Calculated properties

Formula, Symmetry, System, Functional, Remark, Substitution energy E_sub [eV]
Ti2ZrHfO8, Pmm2, "P atom occupying an O lattice site (site 4 of 8), 1 out of 16", PBE, doubtful, 7.61
Cu3AsS4, Pmn21, "P substituting for As, 1 in 4", PBEsol, doubtful: it includes the strain energy of another functional's geometry, -0.66
VZrN2, P-3m1, "Nb atom occupying a Zr lattice site, -4.5% biaxial strain in the (0001) plane (indexed on the ordered cell), 1 in 9", r2SCAN, -, -0.07
W2SSe3, P3m1, "Sb substituting for W (next to 3 S and 3 Se), 1 in 8", PBE+D3(BJ), -, 4.53
zinc-blende ZnSe, F-43m, "In atom occupying a Zn lattice site, 1 out of 16", LDA, doubtful: it includes the strain energy of another functional's geometry, 1.58
1T-HfSe2, -, "Cl atom occupying a Se lattice site, 1 out of 18", LDA, doubtful: it includes the strain energy of another functional's geometry, -0.91
ZnHg4Te5, Cm, "Sb atom occupying a Te lattice site (site 5 of 5), 1 out of 15", PBE, -, 0.83
GaAlO3, R-3, "Si substituting for Ga, 1 in 8", PBE, -, 0.94